DFT results

compound	system	functional	remark	in-plane lattice parameter a constrained to the monolayer value [angstrom]	electrostatic potential step Δφ across the slab (vacuum above minus below) [mV]	perpendicular 2D polarization P_⊥ (positive from bottom to top) [pC/m]
4-layer GaS in the AbbA-BaaB-AccA-CaaC stacking order	atomic planes listed from the bottom, A/B/C for anions and a/b/c for cations	DFT-LDA	not checked against measurements	3.532	-23.0	-0.204